Ni2Ga2Al (P-3m1), (11-20) surface, 8.0 Å film / r²SCAN / vacuum work function: 4.80 eV